Computed values

At the revPBE level, C in Fd-3m (-1% biaxial strain in the (001) plane) shows a calculated VBM–CBM gap of 4.02 eV. Measurements on unstrained C (diamond, Fd-3m) find a band gap of 5.45 eV.

At the HSE06@PBE level, Mg3Sb2 in P-3m1 (at 2 GPa) shows a calculated VBM–CBM gap of 0.59 eV. In the lab, Mg3Sb2 (P-3m1) at ambient pressure shows a band gap of 0.82 eV (0 K).

At the DFT-LDA level, TiWSi in P3m1 shows a calculated VBM–CBM gap of 0.00 eV.

At the GGA-PBE level, La3Li in Pm-3m shows a calculated VBM–CBM gap of 0.00 eV.

According to DFT-LDA, C40 chromium disilicide has a calculated VBM–CBM gap of 0.31 eV. In the lab, it shows a band gap of 0.35 eV (C40, thermal gap, resistivity and Hall effect).

At the GLLB-SC level, Ba2N2Zn in I4/mmm shows a calculated VBM–CBM gap of 1.63 eV.

At the GGA-PBE level, TiW2 in I4/mmm shows a calculated VBM–CBM gap of 0.00 eV.

At the GGA-PBEsol level, AlGaN2 in R3m (at 4.5 GPa) shows a calculated VBM–CBM gap of 2.82 eV.